According to r2SCAN meta-GGA, OsP<sub>4</sub> (C222<sub>1</sub>, no. 20) has a softest optical mode frequency at q = 0 (negative if unstable) of 130.5 cm-1.

According to PET-OMAD-S (machine-learned potential), ScBiS<sub>3</sub> (R3c, no. 161) (+1.6% [1-100] uniaxial strain, lateral dimensions fixed) has a softest optical mode frequency at q = 0 (negative if unstable) of 53.44 cm-1.

According to DFT (PBEsol), CdHgZn2Se4 (P3m1) has a softest optical mode frequency at q = 0 (negative if unstable) of 20.78 cm-1, an orientation-averaged phonon thermal conductivity at 300 K of 1.811 W/m-K, an in-plane (⊥ c) lattice thermal conductivity at 300 K of 2.228 W/m-K and an isotopically pure lattice thermal conductivity κ<sub>pure</sub> at 300 K, averaged over x, y and z of 1.845 W/m-K.

At the DFT (PBEsol) level, ScW<sub>2</sub>B<sub>6</sub> (P6/mmm, no. 191) shows a softest optical mode frequency at q = 0 (negative if unstable) of 133.2 cm-1.

At the DFT-LDA level, Sn<sub>3</sub>GeS<sub>2</sub>Se<sub>6</sub> (P3m1, no. 156) shows a softest optical mode frequency at q = 0 (negative if unstable) of 18.24 cm-1.

According to MACE-MPA-0 (machine-learned potential), Ti<sub>3</sub>Ir<sub>2</sub>NiAl<sub>3</sub> (P-62m, no. 189) (biaxial ε<sub>∥</sub> = +1.5%, (0001) plane) has a softest optical mode frequency at q = 0 (negative if unstable) of 63.47 cm-1.

According to DFT (PBEsol), TiNi<sub>2</sub>Al (Fm-3m, no. 225) has a softest optical mode frequency at q = 0 (negative if unstable) of 116.1 cm-1.

At the MACE-MPA-0 (machine-learned potential) level, Mg<sub>2</sub>Pb<sub>2</sub>SnS<sub>5</sub> (R3m, no. 160) (+2.4% axial strain in the [0001] direction) shows a softest optical mode frequency at q = 0 (negative if unstable) of 28.73 cm-1.

According to DFT (PBEsol), Cs<sub>2</sub>CaSe<sub>2</sub> (Ibam, no. 72) has a softest optical mode frequency at q = 0 (negative if unstable) of 28.77 cm-1, a mean high-frequency relative permittivity of 3.844 and a n<sub>avg</sub> (long-wavelength limit, mean over directions) of 1.961.

According to DFT-LDA, CuScSiTe4 (I-4) has a softest optical mode frequency at q = 0 (negative if unstable) of 37.54 cm-1.

According to DFT-LDA, YAl<sub>2</sub> (P6/mmm, no. 191) has a softest optical mode frequency at q = 0 (negative if unstable) of 153.9 cm-1.

According to DFT (PBEsol), ordered BaSe<sub>0.25</sub>Te<sub>0.75</sub> (Pmmm, no. 47) (biaxial ε<sub>∥</sub> = -2.4%, (001) plane) has a softest optical mode frequency at q = 0 (negative if unstable) of 36.12 cm-1, a mean high-frequency relative permittivity of 6.262 and a n<sub>avg</sub> (long-wavelength limit, mean over directions) of 2.502.

At the DFT (PBEsol) level, Mg<sub>2</sub>ScPd<sub>2</sub> (C2/m, no. 12) (-0.8% axial strain in the [001] direction) shows a softest optical mode frequency at q = 0 (negative if unstable) of 81.99 cm-1.

At the PET-OMAD-S (machine-learned potential) level, MgCuP (P4/nmm, no. 129) shows a softest optical mode frequency at q = 0 (negative if unstable) of 116.6 cm-1.

At the DFT (PBEsol) level, ordered AlP<sub>0.75</sub>As<sub>0.25</sub> (Amm2, no. 38) (biaxial ε<sub>∥</sub> = -1.5%, (010) plane) shows a softest optical mode frequency at q = 0 (negative if unstable) of 78.77 cm-1, an orientation-averaged phonon thermal conductivity at 300 K of 44.59 W/m-K and an isotopically pure lattice thermal conductivity κ<sub>pure</sub> at 300 K, averaged over x, y and z of 44.59 W/m-K.

According to MACE-MPA-0 (machine-learned potential), hexagonal diamond Sn (P63/mmc) (-1.5% biaxial strain in the (0001) plane, other dimensions held) has a softest optical mode frequency at q = 0 (negative if unstable) of 33.97 cm-1.